DFT results

Compound	Method	Result
atom of barium moving along the Si(III)-O-Si(IV) bridge (no. 22, bridging angle 141°) at the model A interface of silicon (111) and SiO2 under an applied strain of -2.4%	HSE	form. energy w.r.t. the atom in c-Si -4.47 eV; energy after the jump minus energy before 0.877 eV
Si⁴⁺–O–Si⁴⁺ diffusion path of palladium (charge state +1) across site 5 (Si–O–Si = 125°) in a-SiO2 structure A	PET-MAD (a learned potential)	energy after the jump minus energy before 0.484 eV; migration barrier height ΔEm 0.484 eV